First-principles data

Crystal & Space group & Functional & Average H$_{2}$ desorption energy for complete release [eV per molecule] & Relative mass loss Δm/m$_{0}$ on full H$_{2}$ removal [%] \\
\hline
KLiBeH4 & P63 & DFT-r2SCAN & 1.29 & 6.82 \\